Calculated properties

r2SCAN meta-GGA gives WRu$_{3}$(1 0 0) surface [I4/mmm] (9.5 Å film) a D(E) averaged from about 0.2 eV below to about 0.2 eV above E$_{F}$ of 0.922 states/eV per atom.
HSE06 hybrid DFT predicts that Cd$_{2}$OS [Cm] has an a-axis length of 12.85 Å, a b of 3.880 Å and a lattice constant c of 6.634 Å.